Calculated properties

CuAu-type NiPt (P = 16 GPa) was studied in GGA-PBEsol, where its density of states within about 0.2 eV of the Fermi energy equals 1.744 states/eV per atom.